Calculated properties

| crystal | symmetry | functional | result |
|---|---|---|---|
| calcium palladium copper arsenide (CaPd2CuAs) | No. 129 | r²SCAN | modulus of rigidity (G) 33.0 GPa; Young's modulus E 89.4 GPa; Poisson's ratio 0.35; density ρ 7.29 g/cm3; bulk modulus under hydrostatic loading 96.8 GPa; universal anisotropy 0.71 |
| magnesium platinum silicide (Mg2Pt3Si5) | No. 36 | r²SCAN | Bader partial charge averaged over Mg sites 1.67 e; Bader partial charge averaged over Pt sites -2.10 e; Bader partial charge averaged over Si sites 0.59 e |
| barium yttrium tungsten oxide (Ba3Y2WO9) | No. 164 | r²SCAN | in-plane electron effective mass m*ab 1.0 m₀; effective mass of electrons along the crystallographic c axis 1.6 m₀ |
| intermetallic Zr4RhIr | No. 97 | r²SCAN | absorptive part of the interband relative permittivity at 0.5 eV 87; absorptive part of the interband relative permittivity at 0.75 eV 69; absorptive part of the interband relative permittivity at 1 eV 41; absorptive part of the interband relative permittivity at 1.25 eV 37; absorptive part of the interband relative permittivity at 1.5 eV 26; absorptive part of the interband relative permittivity at 2 eV 25 |
| palladium silicide (Pd6Si5) | No. 11 | r²SCAN | N(EF) 0.19 per eV per atom |
| BaPtAg2 | R3m | r²SCAN | stiffness matrix element C11 111 GPa; stiffness matrix element C12 53.6 GPa; stiffness matrix element C13 19.9 GPa; stiffness matrix element C33 81.8 GPa; stiffness matrix element C44 10.3 GPa; stiffness matrix element C14 2.9 GPa |
| intermetallic La8AuAl2 | No. 12 | r²SCAN | computed E_gap with SO coupling 0.00 eV |
| Hf2PtAl3 | R-3m | r²SCAN | ρλ product along the least favorable axis 40.2 ×10⁻¹⁶ Ω m² |
| cesium rubidium yttrium sulfide (CsRbY2S4) | No. 187 | r2SCAN+rVV10 | m* of holes parallel to the (001) plane 0.84 m₀; hole effective mass along c 20 m₀ |
| Ca6Ag5Sn | Immm | r²SCAN | dNN(Ca–Ag) 3.18 Å; dNN(Ca–Sn) 3.22 Å |
| calcium mercury gallium chloride (CaHgGa2Cl8) | No. 148 | r2SCAN+rVV10 | centre of gravity of the occupied Cl 3p states with respect to the top of the valence band -3.61 eV |
| Sc8P4Se3 | No. 12 | r²SCAN | absorptive part of the interband relative permittivity at 0.5 eV 39; absorptive part of the interband relative permittivity at 0.75 eV 21; absorptive part of the interband relative permittivity at 1 eV 18; absorptive part of the interband relative permittivity at 1.25 eV 11; absorptive part of the interband relative permittivity at 1.5 eV 8.4; absorptive part of the interband relative permittivity at 2 eV 6.6 |
| MgPtCu4 | F-43m | r²SCAN | unscreened free-carrier plasma energy ħω_p 5.71 eV; plasmonic quality factor −ε1/ε2 at 633 nm 0.32; fraction of incident sunlight absorbed by an opaque specimen 32 %; visible light transmission (VLT) through a 10 nm film 20 %; ⟨ε2^inter⟩ (800–2500 nm) 41 |
| intermetallic Sr2RhAu3Sn4 | No. 115 | r²SCAN | reflectance at 450 nm 45 %; reflectance at 550 nm 50 %; reflectance at 633 nm 57 %; reflectance at 650 nm 60 % |
| K2Cd3Ge2S8 | C2 | r2SCAN+rVV10 | conduction-band effective mass 0.31 m₀ |
| intermetallic HfRhZn2 | No. 59 | r²SCAN | partial DOS of Hf 5d states at EF per eV and Hf atom 0.69; partial DOS of Rh 4d states at EF per eV and Rh atom 0.29; partial DOS of Zn 3d states at EF per eV and Zn atom 0.010 |